PBE predicts that the (0 0 1) CHfN2Nb2 surface [#71] (t_film = 14.1 Å) has a work function of 3.28 eV.
PBEsol predicts that Ag on the Cu site in chalcopyrite copper gallium diselenide [#122] (1-in-8 replacement) has a substitution energy of 0.32 eV.
As measured, bulk Ta2O5 (phase not stated) has a band gap of 3.9 eV. HSE06@PBE predicts that the (010) surface of Ta2O5 [Cmmm] (19.5 Å film) has a theoretical band gap of 2.78 eV.
PET-OMAD-S+D3(BJ) (machine-learned potential) predicts that ordered Cd0.75Hg0.25S0.5Se0.5 [#8] has a bulk modulus of 59 GPa.
AM05 predicts that a neutral Ga-site vacancy in ordered Sc0.5Ga0.5N [#156] (36 atoms/cell) has a net spin moment of the cell of 3 μB and a largest spin moment on one atom of 0.666 μB.
r²SCAN gives Fe on the Mo site in molybdenite (molybdenum disulfide) [#194] (1-in-8 replacement) a net spin moment of the cell of 2.001 μB and a largest spin moment on one atom of 2.278 μB.
HSE06 predicts that the (10-10) surface of TaNb2N3 [R32] (4.4 Å film) has a work function of 4.01 eV.
When bulk SnO (P4/nmm) is measured, the smallest direct gap is 2.5 eV. HSE06@PBE gives a sheet of tin monoxide [#31] (N = 2 layers) a theoretical smallest direct gap of 3.062 eV.
PBEsol gives the (1 1 0) rock salt sodium bromide surface (t_film = 16.7 Å) a mean distance to the nearest neighbour of 2.911 Å, a distance between the film's outermost nuclei of 14.78 Å and a shortest distance between two atoms of 2.844 Å.
PBE gives N3NbTi2 [#12] a shortest distance between two atoms of 2.083 Å.
LDA gives the (1 1 0) ordered Hf0.5Ti0.5N surface [#123] (t_film = 8.8 Å) (remark: doubtful: it includes the strain energy of another functional's geometry) a surface energy of 1.76 J/m2.
rev-vdW-DF2 predicts that the (11-20) Al2CS surface [#166] (t_film = 8.0 Å) has a surface energy of 1.76 J/m2.
r²SCAN predicts that Sn2GeSi [P3m1] has a lattice constant a of 4.277 Å and a lattice constant c of 14.15 Å.
PET-OMat-S+D3(BJ) (machine-learned potential) predicts that a neutral Mg-site vacancy in Li2MgPb [#194] (24-atom supercell, referenced to the pure elements) has a formation energy of 0.87 eV.
LAK gives Mg2Cd3HgTe6 [C2] (remark: doubtful: it includes the strain energy of another functional's geometry) a formation energy of -0.62 eV/atom.
PET-OMat-S (machine-learned potential) predicts that InLa12Mg2Pb [#1] has a volume of 34.1 Å³/atom.